Simulation summary

Crystal; Case; Theory; Remark; Valence band maximum relative to the vacuum above [eV]; Conduction band minimum relative to the vacuum above [eV]
AbC AcB-stacked antiparallel bilayer SnS2; in-plane lattice strained -2% along both axes, site letters run upward, cations lowercase and anions uppercase; LDA; not checked against measurements; -6.634; -5.406
SnS-type phase of monolayer SnS; biaxially strained by +4%, initialized in a polar state and then relaxed; LDA; not checked against measurements; -4.971; -3.655